HSE06 on r2SCAN geometries predicts that a Ga atom (bonded to 4 O at 1.81 to 1.88 Å) (the higher in coupling of 2 such) in low-density amorphous InGaZnO₄ (4.75 g/cm³) (defect-free, quenched sample 1) (remark: such values missed their lab check; a learned potential made the glass) has a gallium-71 quadrupolar coupling C_Q of 18.1 MHz.